First-principles data

We ran DFT-PBEsol on Pt5InGe (P4/mmm) and found that its ΔEf is -0.40 eV per atom.
When TaNb2WSe8 (Pmm2) is calculated with OFR2 (remark: doubtful: it includes the strain energy of another functional's geometry), the ΔEf is -0.83 eV per atom.
We ran PET-MAD-S 1.6 (machine-learned potential) on ordered Hg0.25Cd0.75S0.75Te0.25 (R3m) and found that its ΔEf is -0.62 eV per atom.
When Fe7Ni3 (C2/m) is calculated with hybrid DFT (HSE06) (remark: doubtful: it includes the strain energy of another functional's geometry), the ΔEf is 0.02 eV per atom.
When ordered Sn0.1Ge0.3Si0.6 (I-4m2) is calculated with DFT (r2SCAN), the ΔEf is 0.07 eV per atom.
We ran MACE-MPA-0 (machine-learned potential) on HfO2 (P42/nmc) and found that its ΔEf is -3.69 eV per atom. In experiments on HfO2 (phase not stated), the formation enthalpy is -271.1 kcal/mol (298 K).
We ran optPBE-vdW on Y5As (R-3m) and found that its ΔEf is -0.39 eV per atom.
When KBe4As3 (P4/mmm) is calculated with PET-OMAD-S (machine-learned potential), the ΔEf is -0.26 eV per atom.
We ran SCAN on TiPdGe (P-6m2) (remark: doubtful: it includes the strain energy of another functional's geometry) and found that its ΔEf is -0.77 eV per atom.
We ran DFT (r2SCAN) on FeTe (Cmcm) (remark: doubtful: it includes the strain energy of another functional's geometry) and found that its ΔEf is 0.27 eV per atom.
When Ag2POF5 (Imm2) is calculated with DFT-PBEsol, the ΔEf is -1.74 eV per atom.
We ran hybrid DFT (HSE06) on 3C-SiC (remark: doubtful: it includes the strain energy of another functional's geometry) and found that its ΔEf is -0.31 eV per atom. In the lab, it shows a formation enthalpy of -65.3 kJ/mol (cubic, beta, 298.15 K).
When CsScHgF6 (P312) is calculated with SevenNet-0 (machine-learned potential), the ΔEf is -2.86 eV per atom.
We ran rSCAN on AlNbF8 (Amm2) (remark: doubtful: it includes the strain energy of another functional's geometry) and found that its ΔEf is -3.35 eV per atom.
We ran DFT-PBEsol on Co2Al3 (I4/mmm) and found that its ΔEf is -0.50 eV per atom.
We ran MACE-MPA-0 (machine-learned potential) on Ca5Bi2OSe (P4/mmm) and found that its ΔEf is -1.62 eV per atom.
When CaPtSn (P213) is calculated with PET-OMat-S (machine-learned potential), the ΔEf is -0.76 eV per atom.
We ran DFT (r2SCAN) on AgCrF5 (Immm) (spins ferromagnetic) (remark: doubtful: it includes the strain energy of another functional's geometry) and found that its ΔEf is -2.29 eV per atom.
When MnNiSi4 (P4/mmm) is calculated with DFT-PBEsol, the ΔEf is -0.38 eV per atom.
We ran hybrid DFT (HSE06) on La4GeAsTe2 (P2/m) (remark: doubtful: it includes the strain energy of another functional's geometry) and found that its ΔEf is -1.71 eV per atom.
We ran WC on Rh7Sn3 (C2/m) (remark: doubtful: it includes the strain energy of another functional's geometry) and found that its ΔEf is -0.27 eV per atom.
When CoPdAs (P4/nmm) is calculated with r2SCAN+rVV10 (remark: doubtful: it includes the strain energy of another functional's geometry), the ΔEf is -0.31 eV per atom.
We ran PET-OMat-S (machine-learned potential) on Ga2NP (Cm) and found that its ΔEf is -0.30 eV per atom.
When Sc4CoCu3 (Pmm2) is calculated with DFT-PBEsol, the ΔEf is -0.25 eV per atom.
We ran mBEEF on Ag2NiSnS4 (I-4) (remark: doubtful: it includes the strain energy of another functional's geometry) and found that its ΔEf is -0.24 eV per atom.
We ran AM05 on ordered Zr0.5Hf0.5S1.75Se0.25 (Cm) (remark: doubtful: it includes the strain energy of another functional's geometry) and found that its ΔEf is -1.56 eV per atom.
We ran AM05 on Nb3Mn5Co3Zn (P3m1) (remark: doubtful: it includes the strain energy of another functional's geometry) and found that its ΔEf is -0.21 eV per atom.
We ran PET-OMat-S (machine-learned potential) on Co2Si3 (P-3m1) and found that its ΔEf is -0.46 eV per atom.
We ran hybrid DFT (HSE06) on K2BaTa2O7 (I4/mmm) and found that its ΔEf is -2.81 eV per atom.
We ran DFT (r2SCAN) on NbMo3Se7Te (P3m1) (remark: doubtful: it includes the strain energy of another functional's geometry) and found that its ΔEf is -0.74 eV per atom.
When Pd6AgAl2 (Fmmm) is calculated with MS-B86bl (remark: doubtful: it includes the strain energy of another functional's geometry), the ΔEf is -0.57 eV per atom.
We ran DFT (r2SCAN) on PbZn4Se5 (I4/mmm) and found that its ΔEf is -0.46 eV per atom.